Relaxed structures from a DFT study of these cases:
- the sublimation Ce2(OtBu)8(s) → Ce2(OtBu)8(g); molecular crystal
- the sublimation 1/2 Ce2(OtBu)8(s) → CeC16H36O4(g); molecular crystal
- gaseous Ce2(OtBu)8 in the saturated vapor over solid Ce2(OtBu)8; molecular crystal
- gaseous CeC16H36O4 in the saturated vapor over solid Ce2(OtBu)8; molecular crystal
- gaseous CeC16H36O4, the monomer of Ce2(OtBu)8

They can include metastable forms, forms that only their symmetry keeps from distorting, and reference structures, such as a clean host or a free molecule. Many lattices were held, and may come from another functional.

The crystal (CeC16H36O4), relaxed in rev-vdW-DF2 with the lattice free:
{"group": "P2_1/c", "cell": {"a": 10.556, "b": 21.308, "c": 10.943, "beta": 120.69}, "sites": [["C", "4e", 0.0554, 0.6351, 0.2867], ["C", "4e", 0.0883, 0.1864, 0.1142], ["C", "4e", 0.0914, 0.1657, 0.2499], ["C", "4e", 0.1164, 0.5391, 0.763], ["C", "4e", 0.1233, 0.222, 0.3491], ["C", "4e", 0.1666, 0.125, 0.6783], ["C", "4e", 0.2162, 0.0089, 0.6854], ["C", "4e", 0.2261, 0.0016, 0.1197], ["C", "4e", 0.2424, 0.6778, 0.0593], ["C", "4e", 0.2498, 0.5404, 0.7432], ["C", "4e", 0.2804, 0.6079, 0.7167], ["C", "4e", 0.2851, 0.0746, 0.7199], ["C", "4e", 0.4009, 0.0796, 0.8784], ["C", "4e", 0.4106, 0.6832, 0.1357], ["C", "4e", 0.4557, 0.7491, 0.6297], ["C", "4e", 0.4799, 0.6615, 0.2904], ["Ce", "4e", 0.4096, 0.0808, 0.4782], ["H", "4e", 0.001, 0.7204, 0.4462], ["H", "4e", 0.0182, 0.5584, 0.6688], ["H", "4e", 0.0377, 0.2416, 0.7975], ["H", "4e", 0.051, 0.6186, 0.1893], ["H", "4e", 0.0712, 0.1456, 0.0453], ["H", "4e", 0.0788, 0.5946, 0.3576], ["H", "4e", 0.0816, 0.1205, 0.5651], ["H", "4e", 0.0921, 0.0094, 0.2796], ["H", "4e", 0.1131, 0.1209, 0.7419], ["H", "4e", 0.1269, 0.2066, 0.4467], ["H", "4e", 0.132, 0.5152, 0.5188], ["H", "4e", 0.1338, 0.0052, 0.5711], ["H", "4e", 0.1392, 0.5676, 0.856], ["H", "4e", 0.1474, 0.6687, 0.3408], ["H", "4e", 0.1618, 0.5015, 0.2463], ["H", "4e", 0.1857, 0.6264, 0.6184], ["H", "4e", 0.1924, 0.6922, 0.9472], ["H", "4e", 0.1935, 0.2086, 0.1408], ["H", "4e", 0.1976, 0.7078, 0.1105], ["H", "4e", 0.204, 0.0503, 0.1375], ["H", "4e", 0.2099, 0.6289, 0.0621], ["H", "4e", 0.2166, 0.172, 0.6958], ["H", "4e", 0.2306, 0.2431, 0.3786], ["H", "4e", 0.2983, 0.6389, 0.805], ["H", "4e", 0.3023, 0.5267, 0.2118], ["H", "4e", 0.3252, 0.001, 0.1102], ["H", "4e", 0.3496, 0.0729, 0.9436], ["H", "4e", 0.3775, 0.6094, 0.7043], ["H", "4e", 0.3991, 0.164, 0.1553], ["H", "4e", 0.4046, 0.7335, 0.5183], ["H", "4e", 0.4208, 0.717, 0.686], ["H", "4e", 0.4238, 0.2458, 0.8207], ["H", "4e", 0.4428, 0.6911, 0.3489], ["H", "4e", 0.4485, 0.6126, 0.2946], ["H", "4e", 0.4536, 0.1261, 0.9028], ["H", "4e", 0.4867, 0.0436, 0.9088], ["O", "4e", 0.2065, 0.1208, 0.3219], ["O", "4e", 0.3554, 0.0843, 0.6396], ["O", "4e", 0.3757, 0.5167, 0.8725], ["O", "4e", 0.4627, 0.6437, 0.0656]]}

A free molecule (32 C, 2 Ce, 72 H and 8 O atoms), relaxed in rev-vdW-DF2:
114
pbc="F F F"
H 0.592 -4.816 -3.137
H 1.828 -5.252 -1.924
H 2.138 -5.543 -3.659
H 3.933 -3.872 -1.7
H 4.2 -2.468 -2.768
H 4.329 -4.129 -3.424
H 0.991 -2.859 -4.705
H 2.566 -3.527 -5.217
H 2.475 -1.875 -4.543
H 1.214 -4.811 3.639
H 0.245 -3.351 3.288
H 2.012 -3.217 3.521
H 2.855 -5.692 1.829
H 3.591 -4.066 1.72
H 2.933 -4.849 0.255
H -0.685 -4.442 1.217
H 0.286 -5.922 1.466
H 0.411 -5.014 -0.07
H 5.518 0.595 -0.905
H 4.584 1.791 0.037
H 5.413 2.291 -1.463
H 1.721 2.028 -2.387
H 3.087 3.181 -2.304
H 2.325 2.576 -0.802
H 4.663 -0.171 -3.182
H 4.475 1.514 -3.747
H 3.076 0.401 -3.769
H -0.592 4.816 3.137
H -1.828 5.252 1.924
H -2.138 5.543 3.659
H -3.933 3.872 1.7
H -4.2 2.468 2.768
H -4.329 4.129 3.424
H -0.991 2.859 4.705
H -2.566 3.527 5.217
H -2.475 1.875 4.543
H -5.518 -0.595 0.905
H -4.584 -1.791 -0.037
H -5.413 -2.291 1.463
H -1.721 -2.028 2.387
H -3.087 -3.181 2.304
H -2.325 -2.576 0.802
H -4.663 0.171 3.182
H -4.475 -1.514 3.747
H -3.076 -0.401 3.769
H -1.214 4.811 -3.639
H -0.245 3.351 -3.288
H -2.012 3.217 -3.521
H -2.855 5.692 -1.829
H -2.933 4.849 -0.255
H -3.591 4.066 -1.72
H 0.685 4.442 -1.217
H -0.286 5.922 -1.466
H -0.411 5.014 0.07
H 3.381 0.255 1.403
H 3.394 0.185 3.183
H 2.627 -1.132 2.262
H 0.444 -0.842 3.45
H 1.163 0.43 4.479
H -0.33 0.772 3.564
H 2.316 2.54 1.526
H 0.777 2.778 2.412
H 2.294 2.475 3.309
H -3.381 -0.255 -1.403
H -3.394 -0.185 -3.183
H -2.627 1.132 -2.262
H -0.444 0.842 -3.45
H -1.163 -0.43 -4.479
H 0.33 -0.772 -3.564
H -2.316 -2.54 -1.526
H -0.777 -2.778 -2.412
H -2.294 -2.475 -3.309
O 1.632 -2.592 -2.118
O 1.399 -2.785 0.958
O 2.946 0.025 -1.143
O -1.632 2.592 2.118
O -2.946 -0.025 1.143
O -1.399 2.785 -0.958
O 0.703 0.429 1.129
O -0.703 -0.429 -1.129
C 1.674 -4.852 -2.938
C 3.78 -3.484 -2.719
C 2.066 -2.894 -4.467
C 1.211 -3.847 3.105
C 2.783 -4.709 1.337
C 0.289 -4.915 1.019
C 4.857 1.471 -0.981
C 2.628 2.301 -1.824
C 3.979 0.691 -3.209
C -1.674 4.852 2.938
C -3.78 3.484 2.719
C -2.066 2.894 4.467
C -4.857 -1.471 0.981
C -2.628 -2.301 1.824
C -3.979 -0.691 3.209
C -1.211 3.847 -3.105
C -2.783 4.709 -1.337
C -0.289 4.915 -1.019
C 2.796 -0.044 2.287
C 0.633 0.24 3.532
C 1.726 2.221 2.399
C -2.796 0.044 -2.287
C -0.633 -0.24 -3.532
C -1.726 -2.221 -2.399
C 2.283 -3.449 -3.054
C 1.42 -4.057 1.6
C 3.601 1.115 -1.785
C -2.283 3.449 3.054
C -3.601 -1.115 1.785
C -1.42 4.057 -1.6
C 1.462 0.713 2.334
C -1.462 -0.713 -2.334
Ce 1.375 -1.244 -0.502
Ce -1.375 1.244 0.502

A free molecule (32 C, 2 Ce, 72 H and 8 O atoms), relaxed in rev-vdW-DF2:
114
pbc="F F F"
H 1.772 0.831 -5.296
H 3.325 0.174 -4.707
H 3.312 1.583 -5.804
H 4.645 1.413 -2.943
H 4.083 3.003 -2.359
H 4.737 2.841 -4.015
H 1.907 3.985 -3.236
H 0.975 3.107 -4.482
H 2.533 3.873 -4.906
H 3.728 -4.52 -1.71
H 2.181 -3.999 -0.983
H 3.73 -3.476 -0.261
H 5.21 -2.749 -2.907
H 5.144 -1.724 -1.443
H 4.617 -1.067 -3.018
H 1.431 -3.07 -3.197
H 2.969 -3.514 -3.992
H 2.397 -1.819 -4.026
H 4.736 3.169 0.036
H 4.646 2.364 1.626
H 4.624 4.148 1.528
H 1.023 3.124 2.24
H 2.35 4.159 2.847
H 2.489 2.381 2.94
H 2.674 4.312 -0.923
H 2.503 5.319 0.544
H 1.143 4.296 -0.007
H -2.151 -1.371 5.319
H -3.581 -0.446 4.778
H -3.794 -1.998 5.637
H -4.948 -1.25 2.819
H -4.505 -2.759 1.972
H -5.232 -2.829 3.606
H -1.548 -3.551 4.175
H -3.192 -4.204 4.421
H -2.502 -4.12 2.775
H -4.61 -2.801 -1.78
H -3.42 -2.059 -2.886
H -3.696 -3.822 -2.928
H -0.381 -3.367 -1.097
H -1.114 -4.124 -2.543
H -0.936 -2.346 -2.45
H -3.807 -4.272 0.145
H -2.844 -5.283 -0.971
H -2.055 -4.485 0.421
H -2.344 3.162 4.458
H -2.176 1.396 4.218
H -0.974 2.51 3.513
H -2.935 4.643 2.393
H -3.216 3.852 0.816
H -1.567 3.914 1.503
H -4.526 1.291 3.241
H -4.739 3.056 3.425
H -4.945 2.291 1.822
H 1.306 -3.168 1.181
H 1.56 -3.261 2.948
H -0.068 -2.913 2.304
H -0.192 -0.782 3.68
H 1.454 -1.024 4.333
H 1.055 0.486 3.466
H 3.134 -1.441 0.988
H 3.029 0.084 1.93
H 3.395 -1.457 2.751
H -3.325 0.066 -1.713
H -3.663 1.651 -2.451
H -3.269 1.567 -0.717
H -1.349 3.15 -0.933
H -1.748 3.387 -2.66
H -0.095 2.906 -2.19
H -1.564 -0.328 -3.483
H -0.201 0.818 -3.675
H -1.847 1.28 -4.202
O 2.001 1.375 -2.708
O 2.515 -1.394 -1.415
O 2.381 1.964 0.299
O -2.298 -1.47 2.667
O -2.529 -1.987 -0.361
O -2.452 1.414 1.582
O 0.555 -0.618 1.093
O -0.753 0.567 -1.079
C 2.788 1.099 -4.964
C 4.135 2.343 -3.238
C 1.99 3.329 -4.117
C 3.212 -3.685 -1.21
C 4.632 -1.969 -2.387
C 2.455 -2.73 -3.412
C 4.285 3.221 1.039
C 2.117 3.216 2.328
C 2.239 4.352 0.087
C -3.169 -1.458 4.907
C -4.544 -2.266 2.955
C -2.56 -3.605 3.745
C -3.633 -2.944 -2.267
C -1.161 -3.254 -1.868
C -2.831 -4.371 -0.353
C -2.043 2.379 3.743
C -2.635 3.801 1.75
C -4.362 2.265 2.756
C 1.008 -2.738 2.15
C 0.878 -0.6 3.494
C 2.808 -0.995 1.942
C -3.042 1.131 -1.704
C -1.161 2.778 -1.952
C -1.272 0.733 -3.438
C 2.722 2.032 -3.748
C 3.199 -2.438 -2.103
C 2.755 3.182 0.933
C -3.137 -2.196 3.563
C -2.54 -3.132 -1.208
C -2.871 2.459 2.454
C 1.311 -1.237 2.169
C -1.554 1.3 -2.043
Ce 1.549 0.415 -0.871
Ce -1.741 -0.461 0.887

A free molecule (16 C, 1 Ce, 36 H and 4 O atoms), relaxed in rev-vdW-DF2:
57
pbc="F F F"
H -2.271 3.003 1.301
H -0.665 3.777 1.183
H -1.637 3.96 2.673
H 1.289 2.849 2.501
H 1.062 1.415 3.543
H 0.383 2.995 4.036
H -2.591 0.973 2.781
H -1.973 1.862 4.204
H -1.214 0.32 3.713
H 2.875 1.827 -4.45
H 1.57 0.615 -4.301
H 3.084 0.413 -3.376
H 3.374 3.382 -2.406
H 3.569 1.919 -1.397
H 2.394 3.179 -0.925
H -0.098 2.402 -3.628
H 1.153 3.673 -3.762
H 0.248 3.464 -2.234
H 3.959 -1.789 0.522
H 3.3 -3.066 -0.538
H 4.092 -3.505 1.003
H 0.361 -3.893 1.657
H 1.913 -4.78 1.687
H 1.186 -4.298 0.126
H 2.784 -1.211 2.691
H 2.877 -2.909 3.243
H 1.296 -2.08 3.159
H -2.695 -1.531 -3.351
H -4.067 -2.525 -2.781
H -2.389 -3.03 -2.43
H -2.863 -3.106 0.059
H -4.56 -2.614 -0.213
H -3.518 -1.665 0.887
H -3.617 0.515 -2.172
H -3.951 0.458 -0.418
H -5.017 -0.414 -1.559
O -0.377 1.145 1.334
O 1.099 1.004 -1.718
O 1.308 -1.68 0.536
O -1.749 -0.921 -0.949
C -1.361 3.264 1.864
C 0.585 2.337 3.176
C -1.682 1.244 3.34
C 2.358 1.151 -3.751
C 2.84 2.649 -1.781
C 0.7 2.931 -3.085
C 3.446 -2.762 0.51
C 1.344 -3.991 1.171
C 2.276 -2.188 2.669
C -3.059 -2.162 -2.526
C -3.536 -2.242 -0.051
C -3.974 -0.126 -1.351
C -0.708 1.996 2.426
C 1.747 1.93 -2.582
C 2.091 -2.652 1.219
C -3.076 -1.362 -1.219
Ce 0.09 -0.146 -0.258

A free molecule (16 C, 1 Ce, 36 H and 4 O atoms), relaxed in rev-vdW-DF2:
57
pbc="F F F"
H 2.71 -0.249 -2.528
H 1.326 -0.892 -3.458
H 2.94 -1.643 -3.622
H 0.296 -3.116 -2.821
H 0.941 -4.034 -1.431
H 1.877 -3.941 -2.952
H 3.628 -1.55 -0.563
H 3.896 -2.991 -1.587
H 2.9 -3.117 -0.108
H -0.985 3.401 -3.481
H 0.195 2.141 -3.016
H -0.334 3.355 -1.816
H -3.401 3.274 -2.479
H -2.672 3.242 -0.847
H -3.786 1.941 -1.352
H -1.384 0.301 -3.736
H -2.62 1.495 -4.23
H -3.031 0.215 -3.051
H -2.749 -3.458 1.03
H -3.909 -2.099 1.06
H -3.953 -3.34 2.346
H -3.652 -0.252 2.775
H -2.308 -0.305 3.95
H -3.684 -1.433 4.116
H -0.844 -3.533 2.697
H -1.986 -3.421 4.068
H -0.662 -2.231 3.906
H 0.92 3.823 0.843
H 2.088 4.271 2.121
H 0.569 3.431 2.55
H 1.854 1.577 3.712
H 3.413 2.362 3.321
H 3.112 0.672 2.823
H 2.697 2.537 -0.415
H 3.598 1.227 0.4
H 3.928 2.933 0.819
O 0.997 -1.44 -0.885
O -1.321 0.979 -1.172
O -1.47 -1.201 1.596
O 1.072 1.2 1.205
C 2.243 -1.168 -2.914
C 1.214 -3.381 -2.274
C 3.161 -2.466 -0.956
C -0.663 2.735 -2.664
C -2.99 2.618 -1.696
C -2.238 0.901 -3.385
C -3.29 -2.759 1.687
C -3.032 -0.919 3.393
C -1.393 -2.835 3.348
C 1.368 3.503 1.796
C 2.647 1.661 2.953
C 3.139 2.217 0.542
C 1.901 -2.113 -1.755
C -1.802 1.806 -2.226
C -2.294 -1.926 2.503
C 2.054 2.142 1.624
Ce -0.231 -0.147 0.239
